{"formula": "bare Si(100) slab with p(2×2) buckled dimer rows", "case": "etch step CCl4(g) → CCl (on 3 Si) + 3 Cl (each on 1 Si), with the surface's Si-Si parted (CCl4 breaking its C-Cl bond), 1.18 nm² cell", "xc": "r²SCAN+rVV10", "Cl-C distance at the transition state (a bond that the reaction breaks) [Å]": 2.19, "lower bound on the transition state's imaginary frequency [cm-1]": 19}
{"formula": "reaction W(CO)6* + O* → W(CO)5* + CO2* on the W(110) surface", "xc": "harmonic transition-state theory on rev-vdW-DF2", "remark": "this method missed its lab check on barriers; a lower minimum lies just before the saddle; DFT didn't follow the whole path", "log10 of the forward rate constant in s⁻¹ (200 °C, per site at unit coverages)": 11.6, "log10 of the forward rate constant in s⁻¹ (300 °C, per site at unit coverages)": 11.7, "log10 of the forward rate constant in s⁻¹ (400 °C, per site at unit coverages)": 11.7}
{"formula": "aluminium nitride (AlN)", "case": "Ge-vacancy pair (Ge(Al)–V(Al)), in its lowest form at each charge", "xc": "r2SCAN", "remark": "not checked against measurements", "lowest principal value of the elastic dipole (positive if it expands the crystal) (charge -2, Fermi level at the valence band top) [eV]": -8.0, "middle principal value of the elastic dipole (positive if it expands the crystal) (charge -2, Fermi level at the valence band top) [eV]": 16.2, "highest principal value of the elastic dipole (positive if it expands the crystal) (charge -2, Fermi level at the valence band top) [eV]": 16.5}
{"formula": "bare ruthenium(0001)", "case": "reaction C4H9S* + NH3 → BuSH + NH2* at a full inhibitor layer of butanethiol (bound by BuSH → C4H9S* + ½ H2; 5.7 per nm²), 1.57 nm² cell, gas at 10 Pa", "xc": "transition-state theory on optB88-vdW//r²SCAN+rVV10", "remark": "r2SCAN+rVV10 missed its lab check on layers' densities and losses", "Arrhenius activation energy of desorption of the gaseous product (250 °C) [eV]": 0.81, "log10 of the rate constant of desorption of the gaseous product in s⁻¹ (250 °C)": 11.3}
{"formula": "non-crystalline InGaZnO4", "case": "O atom (bonded to 3 In and 1 Ga; 2.55 Å from the defect) at interstitial H (charge -1; as H on metal; nearest metals In at 1.9 Å, Zn at 2.1 Å, Ga at 2.1 Å, Zn at 2.3 Å and In at 3.1 Å)", "xc": "LAK on r²SCAN geometries", "remark": "such values missed their lab check; a learned potential made the glass; usually not the lowest form at this charge", "quadrupole coupling C_Q of ¹⁷O [MHz]": 1.60}
{"formula": "reaction Co(iPr-dad)2(g) → Co(s) + 10/3 CH3CHCH2(g) + 4 HCN(g) + 2 CH4(g)", "case": "iPr-dad: 1,4-diisopropyl-1,4-diazabutadiene", "xc": "RPBE//rev-vdW-DF2", "remark": "this method missed its lab check, putting depositions too far uphill", "electronic reaction energy [eV]": 3.31, "reaction free energy with each gas at 1 bar (200 °C) [eV]": -4.15, "reaction free energy with each gas at 1 bar (300 °C) [eV]": -5.54, "reaction free energy with each gas at 1 bar (400 °C) [eV]": -6.92}
{"formula": "surface-hydroxylated (0001) α-Al2O3 (areal density of bridging OH = 15.3 nm⁻²)", "case": "Ga atom (bonded to 3 C, and to O of the surface) of intact adsorbed GaEt3, coverage 0.73 per nm²", "xc": "r²SCAN on r²SCAN+rVV10 geometries", "Bader charge of Ga (ground state) [e]": 1.30, "Bader charge of Ga (with the core hole, counting its charge) [e]": 1.55, "adsorbate's gain of Bader electrons with the core hole (which overstates the charge transfer)": 0.14}
{"formula": "hydrogen–rhodium neutral-atom pair in isolation", "case": "lowest electronic state found, classical scattering by the repulsive part of the potential, by centre-of-mass energy", "xc": "scalar-relativistic Hartree-Fock", "remark": "not checked against measurements", "momentum-transfer cross section (at 100 eV) [Å²]": 1.04, "momentum-transfer cross section (at 300 eV) [Å²]": 0.513, "momentum-transfer cross section (at 1000 eV) [Å²]": 0.182, "momentum-transfer cross section (at 3000 eV) [Å²]": 0.0578}
{"formula": "In-substituted 3C-SiC (F-43m) at a doping level of 3.0×10²¹ atoms/cm³ (6.25% of C lattice positions)", "case": "periodic array of neutral dopants, at the undoped r2SCAN lattice, no spin-orbit coupling", "xc": "LAK on r²SCAN geometries", "remark": "not checked against measurements; the valence band edge is ill-defined", "computed mean energy of the lowest impurity band in the gap (above the valence band edge) [eV]": 1.23, "computed bottom of the lowest impurity band in the gap (above the valence band edge) [eV]": 1.02, "computed top of the lowest impurity band in the gap (above the valence band edge) [eV]": 1.71, "filling of the lowest impurity band in the gap [%]": 100, "share on In of the lowest impurity band in the gap [%]": 31, "share on In's neighbors of the lowest impurity band in the gap [%]": 27}
{"formula": "the gas-phase dissociation AlMe2(StBu) → AlMe2 + StBu", "xc": "B2GP-PLYP-D3(BJ)//ωB97X-D3(BJ)", "remark": "not checked against measurements", "bond dissociation energy at 0 K [eV]": 3.95}
{"formula": "yttrium–tin neutral-atom pair in isolation", "case": "lowest electronic state found, head-on collision, by centre-of-mass energy", "xc": "scalar-relativistic MP2", "remark": "not checked against measurements", "distance of closest approach (at 1 eV) [Å]": 2.144, "distance of closest approach (at 3 eV) [Å]": 2.017, "distance of closest approach (at 10 eV) [Å]": 1.789, "distance of closest approach (at 30 eV) [Å]": 1.526, "distance of closest approach (at 100 eV) [Å]": 1.213, "distance of closest approach (at 300 eV) [Å]": 0.942}
{"formula": "gas-phase dissociation GaH3(NH3)⁻ (in loosely held pieces) → GaH2(NH3)⁻ (as loosely held pieces) + H", "xc": "ωB97M-V//ωB97X-D3(BJ)", "remark": "not checked against measurements; the ion is at best metastable; a dipole-bound anion wouldn't show in this basis", "dissociation energy at 0 K [eV]": 2.43}
{"formula": "a-InGaZnO (In:Ga:Zn = 4:2:3)", "case": "metal with a share of the trapped electrons at an O vacancy holding one H (charge -1; with two electrons trapped on metals)", "xc": "LAK ΔSCF on r²SCAN geometries", "remark": "not checked against measurements; a learned potential made the glass; without the cell's charged background, about 0.2 eV higher per unit of positive charge; most sites may ionize in a larger cell; some sites include a lasting rearrangement of the glass; most sites are probably less stable than at charge +1", "core-level In 3d binding-energy shift (relative to its element's mean in the defect-free film, mean over 18 sites where that is In) [eV]": -0.42, "core-level In 3d binding-energy shift (relative to its element's mean in the defect-free film, lowest of 18 sites where that is In) [eV]": -1.05, "core-level In 3d binding-energy shift (relative to its element's mean in the defect-free film, highest of 18 sites where that is In) [eV]": 0.19, "core-level In 3d binding-energy shift (relative to its element's mean in the defect-free film, mean over the 6 sites where it's bonded to 3 O) [eV]": -0.51, "core-level In 3d binding-energy shift (relative to its element's mean in the defect-free film, mean over the 3 sites where it's bonded to 3 O and 1 H) [eV]": -0.16, "core-level In 3d binding-energy shift (relative to its element's mean in the defect-free film, mean over the 7 sites where it's bonded to 4 O) [eV]": -0.39}
{"formula": "Si(CH2NH2)(OH)2-OSiH3 dissolved in water", "case": "before any attack on the bond shown by the dash, its lowest tautomer has a proton moved", "xc": "ωB97M-V/SMD//B3LYP-D4", "Si-O Wiberg bond order (bond to the leaving group)": 0.64, "intrinsic atomic orbital charge on the central Si [e]": 1.78, "intrinsic atomic orbital charge on the leaving O [e]": -1.04, "HOMO energy [eV]": -9.810, "LUMO energy (may be a diffuse state) [eV]": 0.819}
{"formula": "hafnium metal (Hf)", "sg": "P63/mmc", "case": "Hf monovacancy at an I₂-type intrinsic stacking fault on the (0001) plane", "xc": "PBEsol on r²SCAN geometries", "remark": "not checked against measurements; the reference site may not be converged", "segregation energy (on the site nearest the fault plane, negative if bound) [eV]": 0.051, "segregation energy (on the lowest site near the fault, negative if bound) [eV]": -0.007}
{"formula": "amorphous HfO2 with 6.7 OH per nm²", "case": "reaction O-H* + Hf(NEtMe)4 → O-Hf(NEtMe)3* + HNEtMe (Hf(NEtMe)4 = tetrakis(ethylmethylamido)hafnium) at a full inhibitor layer of butylphosphonic acid (bound by BuPO3H2 + OH* → PC4H10O3* + H2O; 3.3 per nm²), 1.19 nm² cell, gas at 10 Pa", "xc": "transition-state theory on rev-vdW-DF2//r²SCAN+rVV10", "remark": "not checked against measurements; a structure isn't fully relaxed; from a constrained structure, not a true saddle; one patch of a glass that a learned potential made; other bonds change too; the final products' energy is unknown; with estimated vibrations", "log10 of the net rate per site in s⁻¹, ignoring competing reactions (150 °C)": -54.4, "log10 of the net rate per site in s⁻¹, ignoring competing reactions (250 °C)": -45.4, "log10 of the net rate per site in s⁻¹, ignoring competing reactions (350 °C)": -39.3}
{"formula": "monoclinic zirconium(IV) oxide", "case": "O-site C, charge -1, spin 1/2, on the O site with 4 Zr at a mean 2.21 Å, about C1 symmetry, nucleus: Zr with 6 O at 2.05 to 2.31 Å and 1 C at 2.28 Å, 2.28 Å from the atom with the most spin", "xc": "r²SCAN on HSE06 geometries", "remark": "this charge is never the stable one; the isotropic part lacks core polarization; in a test radical the isotropic part was over 25% off the all-electron value", "axial ⁹¹Zr hyperfine coupling b (A∥ = a + 2b) [MHz]": -18.3}
{"formula": "wurtzite GaN", "sg": "P63mc", "case": "Bi on Ga's site", "xc": "G0W0@r²SCAN + r²SCAN relaxation energies", "remark": "spin-orbit coupling matters here, and is left out; the host's gap may be too narrow; not converged with the cell's size; not checked against measurements", "transition level above valence band (+2/+1) [eV]": 1.35, "transition level above valence band (+1/0) [eV]": 2.07}
{"formula": "Cl_O defect in a-In-Ga-O (In/Ga = 1/5)", "case": "at an O site originally bonded to Ga at 1.91 Å, Ga at 2.06 Å, Ga at 2.07 Å, In at 2.33 Å", "xc": "HSE06", "remark": "a learned potential made the glass; not checked against measurements; one site in one model; includes a lasting rearrangement of the glass", "transition level below conduction band (+1/-1) [eV]": -0.75}
{"formula": "gas-phase dissociative ionization e⁻ + Mo(PhEt)(CO)3 → Mo(PhEt)(CO)2⁺ + CO + 2 e⁻", "case": "PhEt: ethylbenzene", "xc": "r²SCAN-D4//ωB97X-D3(BJ)", "remark": "not checked against measurements", "thermochemical threshold energy at 0 K [eV]": 9.27}
{"formula": "fcc Rh(111) / 4 atomic planes of Mo2N (fcc metal with ordered N in half of its octahedral holes)(001) / fcc Rh(111) junction", "case": "listed from the bottom up, matched at 15:5:15 surface cells, strained by up to 2.5%, each crystal's close-packed rows turned from the last one's by 4° then 4°, the two leads twinned", "xc": "PBEsol", "remark": "the same calculation in r2SCAN missed its lab check; an idealized interface", "work of adhesion (between the Mo2N and the upper Rh) [J/m²]": 3.72}
{"formula": "Cu diffusion in bulk fcc Au", "xc": "r2SCAN", "remark": "this method missed its lab check", "energy of the substitutional Cu above the most stable state of Cu there [eV]": 0.00, "energy of the pair of substitutional Cu and a vacancy on Au sites above the most stable state of Cu there [eV]": 0.42}
{"formula": "dissociation of adsorbed Co(CO)4 into adsorbed Co(CO)3 and CO on the Si-terminated CoSi2(111) surface precovered with 16.1 silicon atoms per nm²", "case": "1.12 nm² cell", "xc": "rev-vdW-DF2", "remark": "this method missed its lab check on clean surfaces' barriers; the barrier may be too high, as the path starts above the reactants' lowest state", "activation barrier from the adsorbed reactant [eV]": 0.71, "reverse activation barrier from the separately adsorbed products [eV]": 0.04, "energy of the transition state relative to the gas-phase reactant [eV]": -0.92}
{"formula": "3C-carborundum", "case": "C-site Ga, charge +2, 3 unpaired electrons", "xc": "PBEsol", "remark": "its small supercell probably lowers the symmetry; from a small supercell, whose images affect the defect strongly", "distance from Ga to Si (the 4 nearest Si) [Å]": 2.25, "stretching force constant between Ga and Si (the 4 nearest Si) [eV/Å²]": 10.8}